{"formula": "TaFe2", "sg": "P63/mmc", "case": "Zn substituting for Fe (site 2 of 2), 12.5% Zn", "xc": "revTPSS", "DOS near E_F (about ±0.4 eV) [states/eV per atom]": 0.940, "degree of spin polarisation around E_F [%]": 4.73, "M_tot per cell [Bohr magnetons]": 9.654, "maximum spin magnetic moment on a single atom [Bohr magnetons]": 1.552}
{"formula": "wurtzite AlSb(11-20)", "case": "8.7 Å film", "xc": "RPBE", "remark": "doubtful: it includes the strain energy of another functional's geometry", "surface energy γ [J m-2]": 0.4}